Computed values

MACE-MPA-0 (machine-learned potential) gives orthorhombic perovskite lanthanum scandate (+1.5% uniaxial deformation along [100]) a ΔE vs. the undeformed cell of 1.673 meV atom⁻¹ and a stress along the uniaxial loading direction (positive for tension) of 2.663 GPa.

DFT-PBE predicts that TiZrMg₂O₆ (P4/mmm, #123) (at 5 GPa, starting from the P4/mmm structure) has a lattice parameter a of 5.545 Å, a c lattice constant of 3.961 Å, a density of 3.868 g cm⁻³, a mean NN distance of 2.097 Å and a closest interatomic contact involving titanium of 1.897 Å.

DFT-PBE predicts that palladium dioxide (I4₁/amd, #141) (-0.5% uniaxial deformation along [001]) has a ⟨ε⊥⟩ of 0.078 %.

DFT-PBEsol gives Ga₆PAs₅ (P3m1, #156) (remark: doubtful) a static k value of 17.5.